Simulation summary

BaPbF2Br2 (P4mm) / r2SCAN / average electron effective mass 0.42 m_0
HfScO (#129) / optB86b-vdW / calculated energy band gap 0.00 eV